First-principles data

Formula  Symmetry  Case  Functional  Result
HfW3N2  P4mm  -  AM05  DOS within ~0.4 eV of EF 0.324 states/eV per atom
MgMnAu2  -  thin (110)-oriented layer, about 9 Å thick, with Al for the outermost Mg  r2SCAN  DOS within ~0.2 eV of EF 0.362 states/eV per atom; spin polarisation of the electronic states near the Fermi level -21.70 %; highest spin moment of any atom 4.480 μB
Ga4TeSe2S  P2/m  -  PET-MAD-S 1.6+D3(BJ) (machine-learned potential)  formation enthalpy -0.64 eV/atom
Nb4Ru5Zn (110)  P4/mmm  6.7 Å film  HSE06  calculated band gap 0.00 eV
Ti3V3Pt2  R32  -  r2SCAN  bulk modulus K 202 GPa
Ta2Nb3C2N3  P3m1  neutral carbon self-interstitial, 40-atom cell  r2SCAN-L  DOS within ~0.4 eV of EF 0.299 states/eV per atom
SrSn2As2  R-3m  (11-20) surface, 8.4 Å film  HSE06  IP 4.05 eV
Nb2SiSTe  P3m1  -  r2SCAN+D3(BJ)  lattice constant a 3.589 Å; lattice parameter c 9.279 Å; mass density 5.994 g/cc; average nearest-neighbor distance ⟨dNN⟩ 2.570 Å; average distance between Te and its 3 nearest neighbours 2.834 Å
SnGe5Si2  I-4  Sb substituting for Sn, 1 in 5  PBEsol  substitutional energy 0.63 eV
Mo3SnS4Se4  P3m1  -  GFN1-xTB (tight binding)  DOS within ~0.4 eV of EF 0.185 states/eV per atom
Pd3Ge  Pnma  -  PET-OMat-S (machine-learned potential)  formation enthalpy -0.44 eV/atom
ZrNb2MoS8  P3m1  -  HSE06  DOS within ~0.4 eV of EF 0.198 states/eV per atom; spin polarisation of the electronic states near the Fermi level -46.78 %; highest spin moment of any atom 0.586 μB